r2SCAN predicts that Sr2Ir3PdSn4 (P-4m2) has a plasma frequency of 3.68 eV, a rms Fermi velocity of 4.12 ×10⁵ m/s, a resistivity times mean free path of 16.5 ×10⁻¹⁶ Ω m², a lowest plasma frequency of 2.11 eV, a highest plasma frequency of 4.25 eV and a resistivity times mean free path along best axis of 12.5 ×10⁻¹⁶ Ω m².
r2SCAN gives La6Cu5Al (Cmmm) an electrons per atom (filled shells, Al 3p) of 2.1 and a band centre from the Fermi level (filled shells, Al 3p) of -1.52 eV.
r2SCAN predicts that ZrAgZn17 (R3m) has an absorption of a small sphere in water (400 to 700 nm) of 8.5 μm²/μm³ and an absorption of a small sphere in water (700 to 1350 nm) of 3.1 μm²/μm³.
r2SCAN gives K3EuSi2O7 (P63/mmc) an electron mass (in the ab plane) of 9.8 m_e and an electron mass (along c) of 16 m_e.
r2SCAN predicts that Li2AgP4O12 (P-1) has an electrons per atom (filled shells, Ag 4d) of 9.4, a band centre from the valence band top (filled shells, Ag 4d) of -3.01 eV, an electrons per atom (filled shells, P 3p) of 1.1, a band centre from the valence band top (filled shells, P 3p) of -6.48 eV, an electrons per atom (filled shells, O 2p) of 5.0 and a band centre from the valence band top (filled shells, O 2p) of -3.65 eV.
r2SCAN gives hexagonal diamond Sn (P63/mmc) a states at Fermi level with spin-orbit coupling of 0.02 per eV per atom.
r2SCAN predicts that MgZrNi (Cmcm) has a resistivity times mean free path along worst axis of 28.6 ×10⁻¹⁶ Ω m².
HSE06 gives Na2CdPd2O6 (C2/m) a calculated band gap of 2.6 eV.
r²SCAN+U predicts that PbMnO(BO3) (Pnma) has an electrons per atom (filled shells, Pb 6s) of 1.8, a band centre from the valence band top (filled shells, Pb 6s) of -6.78 eV, an electrons per atom (filled shells, Pb 6p) of 0.9, a band centre from the valence band top (filled shells, Pb 6p) of -4.27 eV, an electrons per atom (filled shells, Mn 3d) of 4.9 and a band centre from the valence band top (filled shells, Mn 3d) of -4.21 eV.
r2SCAN gives Ti2Pd4Zn3 (C2/m) an elastic constant (C46) of 17.3 GPa.
r2SCAN gives ZrCuGeAs (P4/nmm) a volume of 17 Å³ per atom.
r2SCAN predicts that Ti3V3Ir2 (R32) has a states at the Fermi level of 0.75 per eV per atom.